Computed values

compound; system; method; remark; core-level C 1s binding energy (from the vacuum level of the adsorbate-free surface, calibrated to one measured line) [eV]
amorphous SiO2 with 4.1 F per nm²; "C atom (bonded to 3 H and N; one of 4 alike) of intact adsorbed Mo(NtBu)2(NMe2)2, coverage 0.69 per nm²"; HSE06 ΔSCF on r²SCAN+rVV10 geometries; "its lab check passed, but had no case like this; one small patch, and a learned potential made the glass; the surface is metastable, as it has a lower form"; 291.29
bare α-Al2O3 (1-102) substrate; C atom (bonded to 3 H and C) of intact adsorbed EtOH, adsorbed at an areal density of 0.82/nm²; PBEsol ΔSCF on r²SCAN+rVV10 geometries; -; 290.51
HfO2(-111) (monoclinic, hydroxylated, 2.3 terminal OH nm⁻² + 2.3 bridging OH nm⁻²); "C atom (in C2H6ClSi; bonded to 3 H and Si; one of 2 alike) of reacted SiMe2Cl2 (split into C2H6ClSi (on Hf and O) and Cl (on Hf)), adsorbed at an areal density of 0.76/nm²"; PBEsol ΔSCF on r²SCAN+rVV10 geometries; "its lab check passed, but had no case like this; other products may be lower"; 289.23
β-Si3N4(0001) surface with 6.0 NH2 and 6.0 NH groups per nm²; "C atom (in a molecule with no bond to the surface; bonded to 3 H and N; one of 8 alike) of intact adsorbed Zr(NMe2)4, adsorbed at an areal density of 0.67/nm²"; r²SCAN ΔSCF on r²SCAN+rVV10 geometries; its lab check passed, but had no case like this; 289.89